Simulation summary

At the DFT-r2SCAN level, AuCuGe2Y2 (No. 156) shows an EFG Vzz (Au) of 28.9 ×10²¹ V/m² and a η of the EFG at Au of 0.00.
At the r2SCAN+rVV10 level, HgLaRbS3 (No. 63) shows an EFG Vzz (Hg) of -26.0 ×10²¹ V/m², a η of the EFG at Hg of 0.17, an absolute value of eQV_zz/h at the mercury nucleus of 244 MHz and a highest-frequency Hg NQR line of 122 MHz.